1. Ni3B in Cmcm, No. 63, (100) face, film thickness 5.4 Å: r²SCAN average nearest-neighbor distance 1.951 Å, film thickness t from the outermost nuclear positions 4.152 Å, minimum nearest-neighbour distance 1.919 Å
2. Rh5Ni, (110) film, about 8 Å thick ({100} on the underlying cubic axes), with Pt for the outermost Ni: PBEsol average nearest-neighbor distance 2.598 Å, geometric thickness (center to center of the outermost atoms) 5.708 Å, substituent–host NN distance in the slab 2.606 Å
3. HfW2TiO8 in Imm2, (100) surface, 10.1 Å film: r²SCAN average nearest-neighbor distance 1.928 Å, film thickness t from the outermost nuclear positions 9.401 Å, minimum nearest-neighbour distance 1.796 Å
4. InPd7Sb2As2 in C2/m, No. 12, (100) face, film thickness 8.1 Å: r²SCAN average nearest-neighbor distance 2.537 Å, film thickness t from the outermost nuclear positions 7.577 Å, minimum nearest-neighbour distance 2.400 Å
5. MgZn4Se4Te in Imm2, (010) surface, 6.1 Å film: HSE06 average nearest-neighbor distance 2.460 Å, film thickness t from the outermost nuclear positions 4.669 Å, minimum nearest-neighbour distance 2.416 Å
6. PdTa5 in Cmmm, No. 65, (100) face, film thickness 9.2 Å: r²SCAN average nearest-neighbor distance 2.762 Å, film thickness t from the outermost nuclear positions 6.933 Å, minimum nearest-neighbour distance 2.681 Å
7. Sc6Rh5Ge in Immm, (001) surface, 20.5 Å film: r²SCAN average nearest-neighbor distance 2.740 Å, film thickness t from the outermost nuclear positions 18.61 Å, minimum nearest-neighbour distance 2.614 Å
8. AuBa2N in R3m, No. 160, (11-20) face, film thickness 6.0 Å: r²SCAN average nearest-neighbor distance 2.596 Å, film thickness t from the outermost nuclear positions 4.278 Å, minimum nearest-neighbour distance 2.375 Å
9. AuMgBa2, (110)-cut slab, approximately 8 Å thick, indexed in the ordered unit cell, with Ag on the outermost Au sites: PBEsol average nearest-neighbor distance 3.411 Å, geometric thickness (center to center of the outermost atoms) 5.825 Å, substituent–host NN distance in the slab 3.284 Å
10. NiPt2Ta in Pmmn, No. 59, (100) face, film thickness 6.6 Å: r²SCAN average nearest-neighbor distance 2.627 Å, film thickness t from the outermost nuclear positions 4.404 Å, minimum nearest-neighbour distance 2.593 Å
11. AlNiLaMg in Cmc2_1, No. 36, (110) face, film thickness 7.9 Å: r²SCAN average nearest-neighbor distance 2.526 Å, film thickness t from the outermost nuclear positions 6.993 Å, minimum nearest-neighbour distance 2.427 Å
12. Sn4AgAuNi2 in C2/m, No. 12, (010) face, film thickness 4.1 Å: r²SCAN average nearest-neighbor distance 2.552 Å, film thickness t from the outermost nuclear positions 3.150 Å, minimum nearest-neighbour distance 2.486 Å
13. CaCl2-type PtO2, (110) face, film thickness 15.9 Å: r²SCAN average nearest-neighbor distance 1.998 Å, film thickness t from the outermost nuclear positions 15.32 Å, minimum nearest-neighbour distance 1.985 Å
14. Ti8In in I4/mmm, (100) surface, 4.4 Å film: r²SCAN average nearest-neighbor distance 2.736 Å, film thickness t from the outermost nuclear positions 2.742 Å, minimum nearest-neighbour distance 2.663 Å
15. AlIn2NAs2 in I-4m2, No. 119, (100) face, film thickness 4.0 Å: r²SCAN average nearest-neighbor distance 2.247 Å, film thickness t from the outermost nuclear positions 4.463 Å, minimum nearest-neighbour distance 2.060 Å
16. Pb6Se5 in C2/m, No. 12, (010) face, film thickness 19.0 Å: r²SCAN average nearest-neighbor distance 2.941 Å, film thickness t from the outermost nuclear positions 17.23 Å, minimum nearest-neighbour distance 2.870 Å
17. Heusler SnPd2Sc, (110) face, film thickness 4.6 Å: r²SCAN average nearest-neighbor distance 2.666 Å, film thickness t from the outermost nuclear positions 2.387 Å, minimum nearest-neighbour distance 2.632 Å
18. quartz (SiO2) in P3_221, No. 154, (0001) face, film thickness 5.5 Å: r²SCAN average nearest-neighbor distance 1.567 Å, film thickness t from the outermost nuclear positions 4.516 Å, minimum nearest-neighbour distance 1.514 Å
19. TiNaK2OF5 in I4mm, No. 107, (100) face, film thickness 11.7 Å: HSE06 average nearest-neighbor distance 2.101 Å, film thickness t from the outermost nuclear positions 11.20 Å, minimum nearest-neighbour distance 1.681 Å
20. Pd2Bi in P-62m, (10-10) surface, 20.0 Å film: r²SCAN average nearest-neighbor distance 2.747 Å, film thickness t from the outermost nuclear positions 18.10 Å, minimum nearest-neighbour distance 2.668 Å
21. NiPd2, (001)-cut slab, approximately 12 Å thick, {110} in cubic notation, with copper replacing the outermost palladium: PBEsol average nearest-neighbor distance 2.528 Å, geometric thickness (center to center of the outermost atoms) 10.39 Å, substituent–host NN distance in the slab 2.447 Å
22. TiSc2B6 in P6/mmm, No. 191, (10-10) face, film thickness 18.5 Å: r²SCAN average nearest-neighbor distance 1.974 Å, film thickness t from the outermost nuclear positions 17.32 Å, minimum nearest-neighbour distance 1.610 Å
23. ScYSe2 in R3m, No. 160, (11-20) face, film thickness 7.6 Å: r²SCAN average nearest-neighbor distance 2.653 Å, film thickness t from the outermost nuclear positions 6.245 Å, minimum nearest-neighbour distance 2.533 Å
24. Sn2Pb3Se5, (010)-cut slab, approximately 9 Å thick, {100} in cubic notation, with germanium replacing the outermost tin: PBEsol average nearest-neighbor distance 2.875 Å, geometric thickness (center to center of the outermost atoms) 5.990 Å, substituent–host NN distance in the slab 2.689 Å